Simulation summary

(100) intermetallic CoPtCu surface (I4mm), t_film = 4.0 Å by PBEsol+SOC => density of states within about 0.2 eV of the Fermi energy 1.120 states/eV per atom, maximum spin magnetic moment on a single atom 1.925 Bohr magnetons, maximum on-site orbital magnetic moment (absolute value) 0.130 Bohr magnetons
indium scandium aluminum oxide (InSc2AlO6) (Cm) by r2SCAN meta-GGA => Sc–neighbour distance averaged over the 6 closest atoms 2.147 Å, Al–neighbour distance averaged over the 6 closest atoms 2.001 Å
intermetallic ZrAuZn2 (Fm-3m) by r2SCAN+SOC => average volume per atom 16.4 Å^3/atom
Cs2SrMnBr6 (P-3m1) by DFT (PBEsol) => softest optical mode frequency at q = 0 (negative if unstable) 20.21 cm^-1
intermetallic LaAl2Sn2 (Fmmm) by PET-OMat-S (machine-learned potential) => average volume per atom 25.5 Å^3/atom
silver arsenate (P-43n), Na at the As position, substitution level 1/4 by HSE06 hybrid DFT => density of states within about 0.4 eV of the Fermi energy 0.316 states/eV per atom
(110) intermetallic Hf3Co2Cu surface (P4/mmm), t_film = 6.7 Å by DFT (PBEsol) => density of states within about 0.2 eV of the Fermi energy 0.834 states/eV per atom
rubidium potassium iodide (RbK2I3) (Immm) by HSE06 hybrid DFT => unit-cell edge length a 5.118 Å, unit-cell edge length b 7.261 Å, unit cell dimension c 15.38 Å, ρ_calc 3.164 g/cm^3, nearest-neighbor distance averaged over all atoms 3.582 Å, min. internuclear distance 3.561 Å
minium (red lead), P at the O position (site 1 of 2), substitution level 1/16 by rVV10 => cell spin magnetic moment 0.999 Bohr magnetons, maximum spin magnetic moment on a single atom 0.293 Bohr magnetons
CeOs2Si2 (I4/mmm), (100) surface, 4.2 Å film by r2SCAN meta-GGA => work function 4.37 eV
MgTeMoO6 (P2_12_12), sheet, 1 monolayer by EV93 => E_vac − E_CBM 4.17 eV
Pt4SeS5Te2 (P1) by r2SCAN+D3(BJ) => ρ_calc 8.773 g/cm^3, nearest-neighbor distance averaged over all atoms 2.450 Å, unit-cell edge length a 6.283 Å, unit-cell edge length b 6.296 Å, unit cell dimension c 7.394 Å, Se–neighbour distance averaged over the 3 closest atoms 2.490 Å
Sn4GeSi9 (Cm), neutral vacant Sn site (site 1 of 4), 42-atom supercell by HSE06 hybrid DFT => density of states within about 0.4 eV of the Fermi energy 0.130 states/eV per atom
zirconium gallium nitride (Zr3GaN) (Cmcm), (110) facet, t_film = 12.9 Å by MACE-MPA-0 (machine-learned potential) => γ_surf 1.89 J m-2
intermetallic V7Zn (R-3m), Al at the Zn position, substitution level 1/4 by HSE03 => density of states within about 0.4 eV of the Fermi energy 0.865 states/eV per atom
BN (P-6m2), neutral B vacancy (site 2 of 2), 48-atom cell by r2SCAN+rVV10 => average displacement of first-nearest-neighbor atoms away from the defect site 0.066 Å, maximum displacement of a host atom from its unrelaxed position 0.066 Å
(010) intermetallic MnCu2Zn6 surface (C2/m), t_film = 3.8 Å by HSE06 hybrid DFT (remark: not the ground state) => work function 4.02 eV
tin hafnium molybdenum sulfide (SnHf2MoS8) (C2/m), neutral vacant S site (next to 2 Hf and 1 Mo), 24-atom supercell by r2SCAN meta-GGA => average displacement of first-nearest-neighbor atoms away from the defect site 0.379 Å, maximum displacement of a host atom from its unrelaxed position 0.526 Å
Ba3SrAu4 (Im-3m), neutral Ba vacancy, 32-atom cell, from the pure elements by OFR2 (remark: doubtful: it includes the strain energy of another functional's geometry) => defect formation enthalpy ΔHf 1.74 eV
zirconium telluride (Zr5Te4) (I4/m) by optB88-vdW => density of states within about 0.4 eV of the Fermi energy 0.694 states/eV per atom
ScInAl2N4 (R-3m), O substituting for N (site 1 of 5), 4.17% O by r2SCAN meta-GGA => unit-cell edge length a 3.052 Å, unit cell dimension c 60.31 Å, mean distance between the dopant and its 6 nearest neighbours 2.301 Å, ΔV_atom/V_atom 0.150 %
intermetallic TiCoSn (Pnma), Zn at the Sn position, substitution level 1/8 by HSE06 hybrid DFT (remark: doubtful: the average over energy may be far from the value at the Fermi level itself, and can even change the other way) => density of states within about 0.4 eV of the Fermi energy 0.378 states/eV per atom
(110) intermetallic ZrTi2Fe3 surface (P4/mmm), t_film = 6.3 Å by DFT (PBEsol) => γ_surf 2.50 J m-2
HfZrSe3Te (C2/m), sheet, 2 monolayers by HSE06+D3 => computed E_gap 0.55 eV